Ba3CaTa2O9 (P-3m1) / HSE06 / theoretical least direct gap 5.02 eV / theoretical band gap with spin-orbit coupling 4.78 eV
ScB3O6 (Ibam) / HSE06 / theoretical least direct gap 5.86 eV